CdCN2 in R-3m, (11-20) face, 15.9 Å slab; LDA (remark: doubtful: it includes the strain energy of another functional's geometry); surface energy σ: 0.59 J m⁻²
HfSTe in P3m1, sheet, 1 layer; r2SCAN+D3(BJ); formation energy: -1.33 eV/atom
Bi4As2S3 in P-3m1, Te-for-S substitution (3-fold site), 1 of 12 replaced; r2SCAN+D3(BJ); lattice constant a: 4.117 Å; lattice parameter c: 16.42 Å; average bond length at the dopant site (3 nearest neighbors): 3.013 Å; change in cell volume per atom: 1.922 %
CoAsTe in P213, (001) face, 8.9 Å slab; HISS; ionization energy: 5.59 eV
CuPbF6 in P-1, Au substituting for Cu, 1 in 4; MS0 (remark: doubtful: the run may have ended in a false, metastable or unconverged electronic or spin state); total spin magnetic moment of the cell: 4 μB
Nb4WGe3 in I4/mcm, (100) face, 10.0 Å slab; r2SCAN+SOC; N(E) within ~0.2 eV of EF: 0.661 states/eV per atom
NbV2C in Cmcm; GGA-PBEsol; cell volume per atom: 11.6 Å3/atom
CsY2TlSe4 in P-6m2, (11-20) face, 4.1 Å slab; r²SCAN; conduction band minimum below the vacuum level: 2.52 eV